First-principles data

Compound & Space group & System & Theory & Remark & Highest Γ-point phonon frequency [1/cm] \\
\hline
BaSrCa2Sb2O & I4mm & -2.4% biaxial strain in the (001) plane & SevenNet-0 (machine-learned potential) & without LO-TO splitting & 243 \\